| Formula | Symmetry | System | Method | Remark | Result |
|---|---|---|---|---|---|
| hexagonal La$_2$O$_3$ | P-3m1, no. 164 | Al–N defect pair (AlLa–NO), q = +2, 4-coordinate O site, point group C1 | r2SCAN | - | N-O bond distance at the defect site 1.382 Å; mean separation of the defect's aluminum atom from 3 neighbouring oxygen atoms 1.783 Å; net μ$_{spin}$ 1 μ_B |
| MgZnO$_2$ in space group Pmc2₁ doped to 2.6×10²¹ cm⁻³ with W on the Mg sublattice (12.5% of sites) | - | ordered alloy, periodically repeated neutral dopants, lattice constants fixed at the undoped r2SCAN values, no SOC | LAK on r2SCAN geometries | not checked against measurements; the host is distorted throughout the cell | computed band-centre energy of the second-lowest majority-spin gap-state band, referenced to the VBM 2.32 eV; computed second-lowest majority-spin in-gap impurity band bottom above the VBM 2.19 eV; computed upper edge of the second-lowest majority-channel impurity band within the gap, above the valence-band edge 2.49 eV; electron occupancy of the next-to-lowest majority-spin impurity band in the gap 100 %; W weight of the second-lowest majority-spin in-gap impurity band 68 %; weight of the second-lowest majority-spin in-gap impurity band on the atoms neighboring W 21 % |
| ML SnSe$_2$/ML In$_2$Te$_3$ vdW heterostructure (In$_2$Te$_3$ in the polar α-In$_2$Se$_3$ phase) | - | 2×2/(√3×√3)R30°, strained polar layer, change when its dipole is switched from away from SnSe$_2$ to toward it | HSE06-D3(BJ) on r2SCAN+rVV10 geometries | not checked against measurements; rough, as the gap is nearly or fully closed | (E$_{final}$ − E$_{initial}$)/A 0.86 meV/Å²; change in the electric potential rise from the lower to the upper vacuum region 1.943 V |
| isolated O adatom on Os(0001) | - | - | r2SCAN+rVV10 | this method missed its lab check on barriers | hopping diffusion barrier E$_{hop}$ along the lowest-barrier direction 0.819 eV |
| beta-Si$_3$N$_4$ | - | B–Ti defect pair (BSi–TiSi), global-minimum configuration found for each charge state | HSE06 | the pair may not be bound; the supercell may bias an open shell's anisotropy; not checked against measurements | slope of defect formation energy vs. (001) biaxial tensile strain, charge state -2, Fermi level at VBM 5 meV/%; lowest slope of formation energy vs. tensile strain among defect orientations, uniaxial stress along [100], charge -2, Fermi level at the valence band maximum -59 meV/%; strain coefficient of the formation energy (tension positive) for uniaxial loading along [100] with free lateral relaxation, most positive over orientations, charge -2, Fermi level at E$_V$ 43 meV/% |
| 3C-SiC | F-43m, no. 216 | B–B defect pair (BC–BSi), 3C polytype, charge +1, spin 1/2, about Cs symmetry, nucleus: B with 3 Si at 1.93 to 1.99 Å, part of the defect and with the most spin | PBEsol on HSE06 geometries | probably depends on the cell's size | a$_{iso}$(¹¹B) 5.95 MHz; axial part b of the boron-11 hyperfine tensor (where A∥ = a + 2b) 13.8 MHz; ¹¹B quadrupolar coupling constant C$_Q$ 4.77 MHz; N↑ − N↓ in the atom's Voronoi cell 0.187 electrons |
| cubic Mo | Im-3m, no. 229 | brittle cleavage on a (100) plane containing an interstitial hydrogen layer, H areal density 5.03 nm⁻², i.e. 1 per 2 in-plane primitive cells, uncharged cell, interlayer spacing 1.58 Å at the cut | r2SCAN | not checked against measurements; r2SCAN probably overstates the clean faces' magnetism | relaxed cleavage energy (sum over both faces) 5.66 J m⁻² |
| amorphous oxide of Ga and Zn in the atomic ratio 1:5 | - | Zn atom (bonded to 4 O; 2.57 Å from the defect) (the higher in shift of 2 such) at interstitial H (charge +1; as a hydroxyl; nearest metals Zn at 2.3 Å, Zn at 2.3 Å, Zn at 2.5 Å, Zn at 2.6 Å and Zn at 2.6 Å) | r2SCAN | not checked against measurements; a learned potential made the glass; without the cell's charged background, about 0.2 eV higher per unit of positive charge; with the core hole its sign may differ | initial-state Zn 1s core-level binding energy shift relative to the Zn average in the defect-free film 0.37 eV; Zn 1s binding energy shift in the initial-state approximation, relative to the same atom without the defect 0.09 eV |